compound & space group & case & functional & remark & result \\
\hline
monoclinic Ga$_2$O$_3$ & - & P at the O position (PO), oxygen site having 3 gallium neighbours, mean distance 1.91 Å, excess of spin-up over spin-down worth 1 μB at charge 0 and 0 μB at charge -1 & DD-r2SCAN & one charge is never the lowest (negative U); the host also self-traps holes; from an extrapolated curve; such barriers missed their lab check, and real ones can be far lower & classical capture barrier from the configuration-coordinate curves (hole capture at charge -1) 1.83 eV \\
tantalum nitride (TaN) & Fm$\bar{3}$m & freestanding 0.64 nm thick membrane with (111) surface orientation, made, 5-atomic-layer slab, Ta termination on both surfaces, 300 K, current ∥ [1$\bar{2}$1] & RPBE on rescaled r2SCAN geometries & not checked against measurements & ballistic conductance per width (Fermi level shifted by -0.2 eV) 4.51 G₀/nm; ballistic conductance per width (Fermi level shifted by -0.1 eV) 4.87 G₀/nm; ballistic conductance per width (Fermi level shifted by +0.1 eV) 7.15 G₀/nm; ballistic conductance per width (Fermi level shifted by +0.2 eV) 7.67 G₀/nm \\
substrate-free Hf$_{0.5}$Zr$_{0.5}$O$_2$ film with a thickness of 6 cation layers, cut parallel to the (010) plane of the polar Pca21 crystal & - & c as the polar axis, Hf layers alternating with Zr layers, each surface carrying 3 adsorbed H$_2$O per 27 Å² & r2SCAN+rVV10 & not checked against measurements; some molecules are loosely bound and turn easily; sensitive to the arrangement of H & magnitude of the difference between its faces' vacuum levels 0.06 eV \\
N-covered (11.5 per nm²) rearranged C54-TiSi$_2$(001), starting from the bare surface & - & reaction N(g) → N(surface), surface unit cell of 1.57 nm² & rev-vdW-DF2//r2SCAN+rVV10 & not checked against measurements; a rebuilt layer, which a real surface needn't reach & mean reaction energy (from zero up to this coverage) -6.68 eV \\
monoclinic HfO2 & P21/c & Ba on Hf's site next to F on O's site, in its lowest form at each charge & HSE06 hybrid DFT & not checked against measurements & relaxation volume (charge -1, Fermi level at the valence band top) 18.4 Å³; relaxation volume (charge -1, Fermi level at the conduction band bottom) 18.4 Å³; slope of the formation energy with tensile biaxial strain in the (001) plane (charge -1, Fermi level at the valence band top) -373 meV/%; slope of the formation energy with tensile strain under uniaxial stress along [100] (charge -1, Fermi level at the valence band top) -159 meV/% \\
CH$_3$CH$_2$I* dissociation to CH$_2$CH$_2$I* + H* on CH$_2$CHCH$_2$/Ru(0001) with 2.9 CH$_2$CHCH$_2$ species/nm² & - & 1.02 nm² surface supercell & rev-vdW-DF2 & this method missed its lab check on clean surfaces' barriers; any barrier to entering the layer is left out & energy of the transition state relative to the gas-phase reactant -0.22 eV \\
amorphous In-Ga mixed oxide with a molar In-to-Ga ratio of 1:1 & - & Ga atom (bonded to 4 O; 3.70 Å from the defect) at an O vacancy holding one H (charge +1; as H on metal; the missing O was bonded to 3 Ga; nearest metals Ga at 1.7 Å, Ga at 2.0 Å, Ga at 2.3 Å, Ga at 3.3 Å and In at 3.5 Å) & r2SCAN meta-GGA & such values missed their lab check; a learned potential made the glass & quadrupole coupling C_Q of ⁷¹Ga 16.3 MHz; field-gradient asymmetry η 0.32 \\
zircon-type HfO$_4$Si & - & Sc at the Hf position (ScHf), total magnetic moment 1 μB for q = 0 and 0 μB for q = -1 & r2SCAN meta-GGA & the same atoms are lower as another defect; depends on the cell's size; from an extrapolated curve; such values missed their lab check & relaxation energy (charge 0, from the geometry of charge -1) 0.33 eV; Huang Rhys factor (charge 0, from the geometry of charge -1) 3.9 \\